HfZrO<sub>4</sub> (Pc), Mg<sub>Hf</sub>–V<sub>O</sub> pair, polar orthorhombic phase, alternating Hf/Zr (001) layers, charge state +1, S = 1/2, O site coordinated by 2 Hf and 1 Zr (average distance 2.11 Å), approximately C1 symmetry by r²SCAN on HSE06 geometries (remark: this charge is never the stable one) => N↑ − N↓ summed over all Hf atoms -0.01 electrons, N↑ − N↓ summed over all Mg atoms 0.00 electrons, N↑ − N↓ summed over all O atoms 1.04 electrons, N↑ − N↓ summed over all Zr atoms -0.03 electrons